Calculated properties

According to r²SCAN, the (110) surface of WVO4 (I41md) (9.4 Å film) has a density of electronic states g(E) within roughly 0.2 eV on either side of the Fermi level of 0.286 states/eV per atom.
At the r²SCAN level, a sheet of CrLiBr₄ (#10) (3L) shows an E_vac − E_CBM of 5.38 eV.
At the TASK level, Ga substituting for Si in MgLa2SiO6 (R-3) (1 in 4) shows a calculated width of the largest electronic gap close to EF of 5.399 eV and a calculated gap between the highest occupied and lowest unoccupied levels of 0.000 eV.
At the r²SCAN level, the (11-20) surface of Mg3N2 (R-3c) (5.4 Å film) shows an E_vac − E_CBM of 2.37 eV.
According to r²SCAN, a neutral Te-on-Hg antisite in Hg2STe (I-42d) (32-atom cell) (remark: doubtful: the moment doesn't fit the electron count, so bands are partly filled on this k-mesh) has a calculated gap between the highest occupied and lowest unoccupied levels of 0.000 eV.
At the HSE06@PBE level, a sheet of Sb₄Se₃Te₃ (#8) (2L) (remark: doubtful) shows an E_vac − E_CBM of 4.57 eV.
At the optB88-vdW level, a Se-for-N substitution in Hf₅BN₄ (#87) (1 of 12 replaced) shows a density of electronic states g(E) within roughly 0.4 eV on either side of the Fermi level of 0.272 states/eV per atom.
At the HISS level, the (101) facet of CoCu₂Br₄ (#121) (14.8 Å thick film) shows a calculated bandgap energy of 3.66 eV.